Calculated properties

layered perovskite Rb₂NiF₄, 300 K; r²SCAN+U; median mean free path of heat-carrying phonons 27 nm; median group velocity of heat-carrying phonons 2.2 km/s; median lifetime of heat-carrying phonons 7.9 ps
Tl2Nb3Br9 (C2/m), at 600 K; r²SCAN+rVV10; median mean free path of heat-carrying phonons 7.3 nm; median group velocity of heat-carrying phonons 1.2 km/s; median lifetime of heat-carrying phonons 5.5 ps
ferroelectric LiTaO3 (R3c), at 600 K; r2SCAN meta-GGA; median mean free path of heat-carrying phonons 7.9 nm; median group velocity of heat-carrying phonons 3.1 km/s; median lifetime of heat-carrying phonons 2.5 ps
MgMnO3 (R-3), at 300 K; r²SCAN+U; median mean free path of heat-carrying phonons 59 nm; median group velocity of heat-carrying phonons 4.6 km/s; median lifetime of heat-carrying phonons 12 ps
orthorhombic Cu1 S4 Sb1 Sn1 (Imma), 300 K; r2SCAN meta-GGA; median mean free path of heat-carrying phonons 44 nm; median group velocity of heat-carrying phonons 2.1 km/s; median lifetime of heat-carrying phonons 17 ps
LiCo(SO4)F (P-1), at 600 K; r²SCAN+U; median mean free path of heat-carrying phonons 7.7 nm; median group velocity of heat-carrying phonons 2.9 km/s; median lifetime of heat-carrying phonons 2.5 ps
tetragonal ordered BeTe₀.₅Se₀.₅ (I4̄2d), 300 K; r2SCAN meta-GGA; median mean free path of heat-carrying phonons 170 nm; median group velocity of heat-carrying phonons 2.7 km/s; median lifetime of heat-carrying phonons 62 ps
orthorhombic Er2 O4 Sr1 (Pnma), 600 K; r2SCAN meta-GGA; median mean free path of heat-carrying phonons 13 nm; median group velocity of heat-carrying phonons 2.6 km/s; median lifetime of heat-carrying phonons 4.4 ps